Simulation summary

C on O's site next to C on O's site in monoclinic ZrO2 (P21/c) (charge +1, spin 1/2, on the O site with 3 Zr at a mean 2.09 Å and the O site with 3 Zr at a mean 2.09 Å, about C1 symmetry, nucleus: Zr with 5 O at 2.09 to 2.20 Å and 2 C at 2.24 to 2.33 Å, 2.33 Å from the atom with the most spin) was studied in HSE06 (remark: hardly checked against measurements for such a metal; the orbital term is left out, and may be large; the isotropic part lacks core polarization), where its axial ⁹¹Zr hyperfine coupling b (A∥ = a + 2b) equals -16.6 MHz.